Simulation summary

Calculations on aluminum on the indium site with added fluorine near the interface of a-HfO₂ on a-In₂O₃ (at a depth of 6.7 Å in amorphous In₂O₃ from interface 1) with DFT-HSE06 (remark: one site in one model; this method missed its lab check) yield an a_iso (17O, atom with the most spin, q = 0) of -60.7 MHz.
Calculations on Hf-site Si near the a-HfO₂/a-In₃GaZn₂O₈ interface (a-HfO₂ side, 2.5 Å from interface 1, site with 8 O nearest neighbors) with DFT-HSE06 (remark: one site in one model; this method missed its lab check) yield an a_iso (17O, atom with the most spin, q = +3) of -42.7 MHz.
With DFT-HSE06, we obtain for Ga on Hf's site near the interface of amorphous HfO2 on amorphous InGaZn4O7 (1.0 Å into the amorphous HfO2 from interface 1, at a site bonded to 7 O) (remark: one site in one model; this method missed its lab check) an a_iso (17O, atom with the most spin, q = 0) of -51.9 MHz.